DFT results

crystal, system, functional, remark, ⁷⁵As principal hyperfine coupling constant of smallest magnitude [MHz], ⁷⁵As hyperfine principal component A2 (ordered by magnitude) [MHz], ⁷⁵As hyperfine principal component Azz (largest in magnitude) [MHz]
zinc-blende gallium(III) arsenide, "Pd substituting for Ga (PdGa), charge -1, spin 1, about C3v symmetry, nucleus: As with 3 Ga at 2.42 to 2.45 Å and 1 Pd at 2.44 Å, 2.44 Å from the atom with the most spin, mean of 3 alike", HSE06, the ground state is unsure; sensitive to the k-mesh; the isotropic part lacks core polarization; in a test radical the isotropic part was over 25% off the all-electron value, 116, 120, 218